Computed values

At the GGA-PBEsol level, Te substituting for Sb in chalcopyrite ZnGeSb2 (I-42d, no. 122) (1 in 16) shows a substitution energy of 0.12 eV.
According to rev-vdW-DF2, the (10-10) surface of HfPdSi (P-62m) (18.9 Å film) (remark: doubtful: it includes the strain energy of another functional's geometry) has a surface energy of 2.20 J/m².
According to HSE06, Cu substituting for Co in CoCr3Nb2 (R-3m, no. 166) (1 in 4) (remark: doubtful: a missing or small moment may come from starting with too little spin, or none) has a substitution energy of -0.24 eV.
At the GGA-PBEsol level, a neutral Ca monovacancy in SnGa3Au4Ca2 (P-4m2, no. 115) (30-atom cell, from the pure elements) (remark: doubtful: it relaxed to a cell whose proportions differ from the given one's by over 8%) shows a formation energy of 3.18 eV.
According to r²SCAN, Ca substituting for Ag in silver aluminum sulfide (AgAlS2) (P3m1, no. 156) (1 in 9) has a lattice constant a of 3.530 Å, a lattice constant c of 7.010 Å, a mean distance from the doped site to its 4 nearest neighbours of 2.678 Å and a change in volume per atom of 3.097 %.
At the vdW-DF-cx level, a neutral Pb-on-Te antisite (site 3 of 3) in Pb3Zn2S2Te3 (Cm) (30-atom cell, from the pure elements) (remark: doubtful: it includes the strain energy of another functional's geometry) shows a formation energy of 1.61 eV.
According to HSE06, Au substituting for Zn (site 2 of 2) in ZnRh3 (R-3m, no. 166) (1 in 9) (remark: doubtful: it includes the strain energy of another functional's geometry) has a substitution energy of 1.81 eV.
At the M05-2X level, LiNbO3-type ULiO3 (remark: doubtful) shows a calculated widest gap near the Fermi level of 7.909 eV.
According to MACE-MPA-0 (machine-learned potential), a neutral Cu-on-Mg antisite in MgCuP (F-43m) (24-atom cell, from the pure elements) has a formation energy of 0.85 eV.
At the MACE-MPA-0 (machine-learned potential) level, Sn4Cu2Ni (C2/m, no. 12) shows a volume of 19.5 Å³ per atom.
According to TASK, an atomically thin sheet of ordered Hf0.25Zr0.25Ti0.5S2 (C2/m, no. 12) (1 layer) has a hole mass (harmonic mean over directions) of 0.241 m_e.
At the PET-OMat-S+D3(BJ) (machine-learned potential) level, Sb2SSe2 (R3m, no. 160) shows a lowest optical phonon at the zone centre (negative if imaginary) of 53.20 cm⁻¹.
According to WC, the (100) Ga2PtHf2 surface (C2/m, no. 12) (9.0 Å film) has a density of states within about 0.2 eV of the Fermi level of 0.759 states/eV per atom.
According to BEEF-vdW, As substituting for Se (next to 3 Nb) in NbMo3S4Se4 (P-6m2) (1 in 16) has a density of states within about 0.4 eV of the Fermi level of 0.260 states/eV per atom.
According to HSE06, Sn4PbMgSe6 (P2/m, no. 10) (remark: doubtful: the k-points may have missed a band edge, or a crossing of bands) has a calculated gap between filled and empty levels of 0.022 eV.
According to HSE06, the (100) Cu2GdGe2 surface (I4/mmm, no. 139) (6.0 Å film) (remark: doubtful: it includes the strain energy of another functional's geometry) has a surface energy of 1.53 J/m².
According to GGA-PBEsol, ordered RbMo0.5W0.5Br6 (R-3m, no. 166) has a density of states within about 0.4 eV of the Fermi level of 0.517 states/eV per atom, a spin polarisation near the Fermi level of 64.71 % and a largest spin moment on one atom of 1.162 μB.
At the r²SCAN level, Cr2ZnTe4 (Fd-3m, no. 227) shows a lattice constant a of 11.41 Å.
At the GGA-PBEsol level, the (110) ZnRh2Ge surface (P4/mmm, no. 123) (4.2 Å film) shows a surface energy of 1.61 J/m².
According to SOGGA, MgPd2Ag6 (C2/m) has a density of states within about 0.2 eV of the Fermi level of 0.280 states/eV per atom.
According to r²SCAN, AlB2-type Ga2Ba has a formation energy of -0.58 eV per atom.
According to GAM, neutral Li at an interstitial site in NiBa4O6 (R-3c, no. 167) (44-atom cell) has a net spin moment of the cell of 1 μB and a largest spin moment on one atom of 0.652 μB.
According to v2-sregTM, a (010) film of YPt2In (about 9 Å thick (on the ordered crystal's own axes), with Cd for the outermost In) has a density of states within about 0.2 eV of the Fermi level of 0.528 states/eV per atom.
According to LDA, neutral Hf on the Zr site (site 2 of 2) in TaZr2HfSe8 (P2/m, no. 10) (24-atom cell, from the pure elements) (remark: doubtful: it includes the strain energy of another functional's geometry) has a formation energy of 0.08 eV.